First-principles data

[r2SCAN] Li4PmSe8Tm3 (R-3m): electron band mass = 0.49 mₑ
[r2SCAN] Ag3IrF7 (Cm): 11 component of the elastic stiffness tensor in Voigt notation = 42.5 GPa, 12 component of the elastic stiffness tensor in Voigt notation = 43.9 GPa, 13 component of the elastic stiffness tensor in Voigt notation = 39.1 GPa, 22 component of the elastic stiffness tensor in Voigt notation = 56.3 GPa, 23 component of the elastic stiffness tensor in Voigt notation = 40.3 GPa, 33 component of the elastic stiffness tensor in Voigt notation = 64.9 GPa
[r2SCAN] AlHf2NTi (P4/mmm): calculated energy gap = 0.00 eV
[r2SCAN] FrCuF5 (Immm): magnitude of the Cu spin magnetic moment with spin-orbit coupling = 0.36 μ_B
[r2SCAN] Al2Co3Zn (P4/mmm): L* value = 76, a* = 2, yellowness (b*) = 0.00, chroma C* = 2
[r2SCAN+rVV10] CoGeTe3 (R-3): ⟨V_Bader⟩(Co) = 12.4 Å3, ⟨V_Bader⟩(Ge) = 20.3 Å3, ⟨V_Bader⟩(Te) = 31.9 Å3
[r2SCAN] Ti2Nb2GaC3 (P63/mmc) (remark: metallic, and in good metals electrons carry most of the heat): B/G = 1.42, longitudinal sound velocity v_L = 7.78 km/s, shear wave velocity = 4.69 km/s, Debye-averaged speed of sound = 5.19 km/s, Debye temperature θ_D = 666 K, minimum lattice contribution to the thermal conductivity = 1.8 W/(m K)
[r2SCAN] Ba2NpRhS6 (C2/m): onset of opposite-spin states below the top of the valence band = 0.23 eV, energy of the other spin channel's band edge above the conduction band minimum = 0.75 eV